Computed values

| formula | symmetry | system | functional | result |
|---|---|---|---|---|
| Ru-Rh-Pt compound RuRh2Pt | #119 | uniaxial [001] strain of +1% | WC | density of states within about 0.2 eV of the Fermi level 1.197 states/eV per atom; mean Fermi velocity 4.450 10⁵ m/s; energy relative to the unstrained cell 1.345 meV/atom; uniaxial stress, positive in tension 3.337 GPa |
| titanium molybdenum boride TiMo3B4 | #25 | lattice fixed to that of TiNb3B4 | PBEsol | density of states within about 0.2 eV of the Fermi level 0.428 states/eV per atom |